Calculated properties

[r²SCAN] CaTb2S4 (I-42d), treated as non-magnetic: crystallographic density D_x = 5.46 g cm⁻³
[r²SCAN+D4] CuNbF6 (R-3): crystallographic density D_x = 4.21 g cm⁻³, energy relative to competing phases = 30 meV/atom